DFT results

MgO (Fm-3m), N on O's site next to Na on Mg's site, charge +1, spin 1/2, about Cs symmetry, nucleus: Mg with 5 O at 1.92 to 2.17 Å and 1 N at 1.96 Å, 1.96 Å from the atom with the most spin | DD-PBE0 on HSE06 geometries (remark: this charge is never the stable one) | e²qQ/h for ²⁵Mg: 12.3 MHz | ∫(ρ↑ − ρ↓) dV over the atom's Voronoi cell: -0.004 electrons